tetragonal Li2BeH4 (lithium tetrahydroberyllate) (space group P-42c, tetragonal); DFT-r2SCAN; net spin moment: 0.00 μB/atom